Calculated properties

- UMg3Ni8 (R3m, No. 160), ISPIN = 1: r2SCAN meta-GGA G-modulus 64 GPa, Young's modulus (Y) 168 GPa
- Cu3Si (P63/mmc, No. 194): r2SCAN meta-GGA G-modulus 62 GPa, Young's modulus (Y) 166 GPa
- Cd2MnTe3 (I-4m2, No. 119): r2SCAN+rVV10 G-modulus 13 GPa, Young's modulus (Y) 35 GPa
- MgRhSb (F-43m, No. 216): r2SCAN meta-GGA G-modulus 38 GPa, Young's modulus (Y) 101 GPa
- spinel CdIn2O4: r2SCAN+rVV10 G-modulus 46 GPa, Young's modulus (Y) 126 GPa
- BaMg2O3 (C2/m, No. 12): r2SCAN meta-GGA G-modulus 22 GPa, Young's modulus (Y) 58 GPa
- TiWB2 (Amm2, No. 38): r2SCAN meta-GGA G-modulus 239.6 GPa, Young's modulus (Y) 565 GPa
- Ca2AsF (Pmmn, No. 59): r2SCAN meta-GGA G-modulus 33 GPa, Young's modulus (Y) 82 GPa
- MgTi5N6 (C2/m, No. 12): r2SCAN meta-GGA G-modulus 201 GPa, Young's modulus (Y) 484 GPa
- NaSrP (P-62m, No. 189): r2SCAN meta-GGA G-modulus 32 GPa, Young's modulus (Y) 75 GPa
- Ca3AsN (Pnma, No. 62): r2SCAN meta-GGA G-modulus 50 GPa, Young's modulus (Y) 119 GPa
- PtGeS (Pca21, No. 29): r2SCAN+rVV10 G-modulus 88 GPa, Young's modulus (Y) 222 GPa
- ScFeCo2 (R-3m): r2SCAN meta-GGA G-modulus 56 GPa, Young's modulus (Y) 149 GPa
- Sr4Hf3O10 (I4/mmm, No. 139): r2SCAN meta-GGA G-modulus 91 GPa, Young's modulus (Y) 228 GPa
- Sr5Ti5O13 (P4/m, No. 83): r2SCAN meta-GGA G-modulus 80 GPa, Young's modulus (Y) 201 GPa
- NaSi2N3 (Cmc21, No. 36): r2SCAN+rVV10 G-modulus 125 GPa, Young's modulus (Y) 310 GPa
- BaMgFe4O7 (Cc, No. 9): r2SCAN+U G-modulus 37 GPa, Young's modulus (Y) 101 GPa
- zinc-blende AlP (F-43m, No. 216): r2SCAN meta-GGA G-modulus 52 GPa, Young's modulus (Y) 130 GPa
- Co8N (Fm-3m, No. 225): r2SCAN meta-GGA G-modulus 101 GPa, Young's modulus (Y) 262 GPa
- SrAgP (P63/mmc): r2SCAN meta-GGA G-modulus 39 GPa, Young's modulus (Y) 98 GPa
- Sc5Ti3N8 (R-3m, No. 166): r2SCAN meta-GGA G-modulus 187 GPa, Young's modulus (Y) 447 GPa
- Li3SbSe4 (I-42m, No. 121): r2SCAN meta-GGA G-modulus 11 GPa, Young's modulus (Y) 29 GPa
- MoRu4Ga3 (Im-3m, No. 229): r2SCAN meta-GGA G-modulus 92 GPa, Young's modulus (Y) 245 GPa
- rock-salt CeSb: r2SCAN meta-GGA G-modulus 33 GPa, Young's modulus (Y) 82 GPa
- MgCN2 (I-42d, No. 122): r2SCAN meta-GGA G-modulus 17 GPa, Young's modulus (Y) 48 GPa
- CdIn2GeAs4 (I-42m, No. 121): r2SCAN meta-GGA G-modulus 30 GPa, Young's modulus (Y) 76.5 GPa
- HfZrSb (Pnma): r2SCAN meta-GGA G-modulus 53 GPa, Young's modulus (Y) 139 GPa
- Mg3Rh4Pb (R-3m, No. 166): r2SCAN meta-GGA G-modulus 72 GPa, Young's modulus (Y) 185 GPa
- LuBi3O6 (R-3, No. 148): r2SCAN meta-GGA G-modulus 35 GPa, Young's modulus (Y) 87 GPa
- CuCdGaS3 (Cm, No. 8): r2SCAN meta-GGA G-modulus 28 GPa, Young's modulus (Y) 74 GPa
- ZnInAlS4 (I-4, No. 82): r2SCAN meta-GGA G-modulus 25 GPa, Young's modulus (Y) 63 GPa
- Ti2Sn3O10 (Cmm2, No. 35): r2SCAN meta-GGA G-modulus 105 GPa, Young's modulus (Y) 271 GPa